When the aq. reaction forming Ti(OH)2(OOH)2 plus Ti(OH)3(NH2) from H2O2 plus Ti(OH)2(OOH)(NHTi(OH)3) (1 molar in pure water, molecules treated as undissociated, explicit solvent omitted) is calculated with PBE0-D3(BJ)/SMD//B3LYP-D4 (remark: checked against only a few measurements), the ΔG at 25 °C is -47.6 kJ/mol. When the conversion of H2O and GeF(OH)3 to HF and Ge(OH)4 in an aqueous medium (1 molar in pure water, molecules treated as undissociated, explicit solvent omitted) is calculated with LC-ωPBE-D3(BJ)/SMD//B3LYP-D4 (remark: checked against only a few measurements; the continuum hydrates HF too weakly), the ΔG at 25 °C is 21.7 kJ/mol. We ran DLPNO-CCSD(T)/CBS//B3LYP-D4 plus ωB97M-V/SMD solvation on the conversion of H2O and GeH(GeH3)2(SiH3) to H2 and Ge(OH)(GeH3)2(SiH3) in an aqueous medium (1 molar in pure water, molecules treated as undissociated, explicit solvent omitted) (remark: checked against only a few measurements) and found that its ΔG at 25 °C is 15.3 kJ/mol. When the conversion of H2O2 and Ge(OH)2(SiH3)2 to Ge(OH)2(OOH)(SiH3) and SiH4 in an aqueous medium (1 molar in pure water, molecules treated as undissociated, explicit solvent omitted) is calculated with DLPNO-CCSD(T)/CBS//B3LYP-D4 plus ωB97M-V/SMD solvation (remark: checked against only a few measurements), the ΔG at 25 °C is -27.8 kJ/mol. We ran ωB97M-V/C-PCM//B3LYP-D4 on the aq. reaction forming Si(OH)4 plus TiCl(OH)3 from HCl plus Ti(OH)3(OSi(OH)3) (1 molar in pure water, molecules treated as undissociated, explicit solvent omitted) (remark: checked against only a few measurements) and found that its ΔG at 25 °C is -26.6 kJ/mol. We ran ωB97M-V/SMD//B3LYP-D4 on the aqueous reaction Si(CH3)3(NHSi(NH2)3) + H3PO4 → Si(CH3)3(NH2) + Si(NH2)3(OP(O)(OH)2) (1 molar in pure water, molecules treated as undissociated, explicit solvent omitted) (remark: checked against only a few measurements) and found that its ΔG at 25 °C is -76.6 kJ/mol and its ΔE_rxn (electronic) is -83.3 kJ/mol. When the aqueous reaction HF + Y(OH)2(OYF(OH)(H2O))(H2O) → YF2(OH)(H2O) + Y(OH)3(H2O) (undissociated molecules at 1 mol/L in pure water, no explicit solvent) is calculated with PBE0-D3(BJ)/SMD//B3LYP-D4 (remark: checked against only a few measurements; the continuum hydrates HF too weakly), the ΔG at 25 °C is -25.9 kJ/mol. When the reaction H3PO4 + SiF3(OAs(OH)2) → SiF3(OP(O)(OH)2) + As(OH)3 in aqueous solution (1 molar in pure water, molecules treated as undissociated, explicit solvent omitted) is calculated with LC-ωPBE-D3(BJ)/SMD//B3LYP-D4 (remark: checked against only a few measurements), the ΔG at 25 °C is 19.8 kJ/mol. When the conversion of HF and SiHF2(SiH3) to SiHF3 and SiH4 in an aqueous medium (1 molar in pure water, molecules treated as undissociated, explicit solvent omitted) is calculated with LC-ωPBE-D3(BJ)/SMD//B3LYP-D4 (remark: checked against only a few measurements; the continuum hydrates HF too weakly), the ΔG at 25 °C is -141.0 kJ/mol. We ran DLPNO-CCSD(T)/CBS//B3LYP-D4 plus ωB97M-V/SMD solvation on the aqueous reaction HCl + Si(OH)3(OGe(OH)3) → Si(OH)4 + GeCl(OH)3 (undissociated molecules at 1 mol/L in pure water, no explicit solvent) (remark: checked against only a few measurements) and found that its ΔG at 25 °C is -29.3 kJ/mol. When the aqueous reaction H2O + Si(OH)3(OSiF2(OSi(OH)3)) → Si(OH)4 + Si(OH)3(OSiF2(OH)) (undissociated molecules at 1 mol/L in pure water, no explicit solvent) is calculated with LC-ωPBE-D3(BJ)/SMD//B3LYP-D4 (remark: checked against only a few measurements), the ΔG at 25 °C is 6.0 kJ/mol. When the conversion of HF and SiH(OH)2(NHSiH3) to SiH3(NH2) and SiHF(OH)2 in an aqueous medium (1 molar in pure water, molecules treated as undissociated, explicit solvent omitted) is calculated with DLPNO-CCSD(T)/CBS//B3LYP-D4 plus ωB97M-V/SMD solvation (remark: checked against only a few measurements; the continuum hydrates HF too weakly), the ΔG at 25 °C is -72.3 kJ/mol. When the aqueous reaction H2O2 + Si2H6 → H2O + SiH3(OSiH3) (undissociated molecules at 1 mol/L in pure water, no explicit solvent) is calculated with r²SCAN-D4/SMD//B3LYP-D4 (remark: checked against only a few measurements), the ΔG at 25 °C is -489.2 kJ/mol. We ran ωB97M-V/C-PCM//B3LYP-D4 on the aqueous reaction H3PO4 + H4O6Si2 (SMILES O[Si]1(O)O[Si](O)(O)O1) → Si(OH)2(OSi(OH)3)(OP(O)(OH)2) (undissociated molecules at 1 mol/L in pure water, no explicit solvent) (remark: checked against only a few measurements) and found that its ΔG at 25 °C is -87.5 kJ/mol. When the aqueous reaction H3PO4 + Sn(OH)2(CH3)(OSn(OH)2(CH3)) → Sn(OH)3(CH3) + Sn(OH)2(CH3)(OP(O)(OH)2) (1 molar in pure water, molecules treated as undissociated, explicit solvent omitted) is calculated with r²SCAN-D4/SMD//B3LYP-D4 (remark: checked against only a few measurements), the ΔG at 25 °C is -27.5 kJ/mol. We ran DLPNO-CCSD(T)/CBS//B3LYP-D4 plus ωB97M-V/SMD solvation on the aqueous reaction CH3C(O)OOH + Ge(OH)(GeH3)2(SiH3) → CH3COOH + Ge(OH)(GeH3)(SiH3)(OGeH3) (undissociated molecules at 1 mol/L in pure water, no explicit solvent) (remark: checked against only a few measurements) and found that its ΔG at 25 °C is -368.3 kJ/mol. We ran r²SCAN-D4/SMD//B3LYP-D4 on the conversion of CH3C(O)OOH and Si(OH)3(AsH2) to CH3COOH and Si(OH)3(OAsH2) in an aqueous medium (1 molar in pure water, molecules treated as undissociated, explicit solvent omitted) (remark: checked against only a few measurements) and found that its ΔG at 25 °C is -379.3 kJ/mol. When the conversion of CH3C(O)OOH and GeH2F(GeH3) to CH3COOH and GeHF(OH)(GeH3) in an aqueous medium (1 molar in pure water, molecules treated as undissociated, explicit solvent omitted) is calculated with LC-ωPBE-D3(BJ)/SMD//B3LYP-D4 (remark: checked against only a few measurements), the ΔG at 25 °C is -380.7 kJ/mol. We ran PBE0-D3(BJ)/SMD//B3LYP-D4 on the aqueous reaction HCl + [In(OH)3(NH2)]⁻ → NH3 + [InCl(OH)3]⁻ (undissociated molecules at 1 mol/L in pure water, no explicit solvent) (remark: checked against only a few measurements) and found that its ΔG at 25 °C is -146.4 kJ/mol. When the conversion of Si(CH3)3(OSiH3) and H2O2 to Si(CH3)3(OOH) and SiH3(OH) in an aqueous medium (1 molar in pure water, molecules treated as undissociated, explicit solvent omitted) is calculated with DLPNO-CCSD(T)/CBS//B3LYP-D4 plus ωB97M-V/SMD solvation (remark: checked against only a few measurements), the ΔG at 25 °C is 21.1 kJ/mol. We ran ωB97M-V/C-PCM//B3LYP-D4 on the aqueous reaction HF + Ge(OH)3(OGeF2(OH)) → GeF3(OH) + Ge(OH)4 (undissociated molecules at 1 mol/L in pure water, no explicit solvent) (remark: checked against only a few measurements) and found that its ΔG at 25 °C is -4.5 kJ/mol. When the conversion of H2O2 and SiBr(SiH3)3 to HBr and Si(OOH)(SiH3)3 in an aqueous medium (1 molar in pure water, molecules treated as undissociated, explicit solvent omitted) is calculated with PBE0-D3(BJ)/SMD//B3LYP-D4 (remark: checked against only a few measurements), the ΔG at 25 °C is 49.3 kJ/mol. When the conversion of CH3C(O)OOH and SiH(GeH3)2(SiH3) to CH3COOH and Si(OH)(GeH3)2(SiH3) in an aqueous medium (1 molar in pure water, molecules treated as undissociated, explicit solvent omitted) is calculated with PBE0-D3(BJ)/SMD//B3LYP-D4 (remark: checked against only a few measurements), the ΔG at 25 °C is -389.6 kJ/mol. When the aqueous reaction Si(CH3)3(OSiH3) + H2O → Si(OH)(CH3)3 + SiH3(OH) (undissociated molecules at 1 mol/L in pure water, no explicit solvent) is calculated with DLPNO-CCSD(T)/CBS//B3LYP-D4 plus ωB97M-V/SMD solvation (remark: checked against only a few measurements), the ΔG at 25 °C is 9.7 kJ/mol. We ran ωB97M-V/SMD//B3LYP-D4 on the conversion of H2O and SiCl(OH)3 to HCl and Si(OH)4 in an aqueous medium (1 molar in pure water, molecules treated as undissociated, explicit solvent omitted) (remark: checked against only a few measurements) and found that its ΔG at 25 °C is -9.7 kJ/mol and its ΔE_rxn (electronic) is 2.0 kJ/mol. We ran LC-ωPBE-D3(BJ)/SMD//B3LYP-D4 on the reaction CH3COOH + Si(OH)(NH2)2(NHSiH3) → Si(OH)(NH2)2(OC(O)(CH3)) + SiH3(NH2) in aqueous solution (1 molar in pure water, molecules treated as undissociated, explicit solvent omitted) (remark: checked against only a few measurements) and found that its ΔG at 25 °C is -21.6 kJ/mol. We ran ωB97M-V/SMD//B3LYP-D4 on the aqueous reaction H2O + H9N3O2Si3 (SMILES O[Si]1(O)N[SiH2]N[SiH2]N1) → Si(OH)3(NHSiH2NHSiH2NH2) (1 molar in pure water, molecules treated as undissociated, explicit solvent omitted) (remark: checked against only a few measurements) and found that its ΔG at 25 °C is -29.1 kJ/mol and its ΔE_rxn (electronic) is -65.5 kJ/mol. We ran PBE0-D3(BJ)/SMD//B3LYP-D4 on the conversion of H2O2 and SiF3(SiH2OH) to H2O and SiF3(OSiH2OH) in an aqueous medium (1 molar in pure water, molecules treated as undissociated, explicit solvent omitted) (remark: checked against only a few measurements) and found that its ΔG at 25 °C is -547.7 kJ/mol. We ran ωB97M-V/SMD//B3LYP-D4 on the conversion of SiHF2(GeH3) and H2O to SiHF2(OH) and GeH4 in an aqueous medium (1 molar in pure water, molecules treated as undissociated, explicit solvent omitted) (remark: checked against only a few measurements) and found that its ΔG at 25 °C is -117.0 kJ/mol and its ΔE_rxn (electronic) is -101.5 kJ/mol. When the aqueous reaction Si(NH2)3(NHBH2) + HF → BH2(NH2) + SiF(NH2)3 (undissociated molecules at 1 mol/L in pure water, no explicit solvent) is calculated with ωB97M-V/SMD//B3LYP-D4 (remark: ωB97M-V favors borates' fluorination far too much, to judge by measurements; the continuum hydrates HF too weakly), the ΔG at 25 °C is -103.5 kJ/mol and the ΔE_rxn (electronic) is -95.3 kJ/mol. When the aq. reaction forming Ti(OH)3(NH2) plus TiF(OH)3 from HF plus Ti(OH)3(NHTi(OH)3) (1 molar in pure water, molecules treated as undissociated, explicit solvent omitted) is calculated with ωB97M-V/C-PCM//B3LYP-D4 (remark: checked against only a few measurements), the ΔG at 25 °C is -127.6 kJ/mol. We ran ωB97M-V/SMD//B3LYP-D4 on the aqueous reaction HF + Ge(OH)3(OGeF(OH)2) → GeF2(OH)2 + Ge(OH)4 (undissociated molecules at 1 mol/L in pure water, no explicit solvent) (remark: checked against only a few measurements; the continuum hydrates HF too weakly) and found that its ΔG at 25 °C is -21.6 kJ/mol and its ΔE_rxn (electronic) is -10.3 kJ/mol.